Calculated properties

formula & system & method & result \\
\hline
clean GaAs(110) surface & reaction Zn(C2H5)2(g) → ZnC2H5* + C2H5* (dissociative adsorption; ZnC2H5 goes to the As atom and C2H5 to the Ga atom) at two top atoms that face each other across a trough (bare Ga and bare As), 1.35 nm² cell & r2SCAN+rVV10 & Bader charge of reacting Ga (TS) 0.82 e; Bader charge of reacting As (TS) -0.75 e; Bader charge of reacting Zn (TS) 0.80 e; Bader charge of reacting C (TS) -0.51 e \\
α-cristobalite SiO2(101) with 4.9 single Si-OH groups per nm² & reaction O-GaCl2* + Sb(SiMe3)3 → O-GaCl(Sb(SiMe3)2)* + SiMe3Cl (ligand swap with a co-reactant; following O-H* + GaCl3 → O-GaCl2* + HCl; the grafted Ga is bonded to one O and one OH of the surface), 1.63 nm² cell & r2SCAN+rVV10 & Bader charge of reacting Ga (TS) 1.33 e; Bader charge of reacting Cl (TS) -0.65 e; Bader charge of reacting Sb (TS) -0.50 e; Bader charge of reacting Si (TS) 2.66 e \\